Calculated properties

Formula; Space group; Theory; Mean Bader basin volume (La) [Å³]; Mean Bader basin volume (Pd) [Å³]; Mean Bader basin volume (Pt) [Å³]; Mean Bader basin volume (Zn) [Å³]
La2Pd3PtZn4; No. 115; r²SCAN; 22.0; 22.0; 23.2; 14.8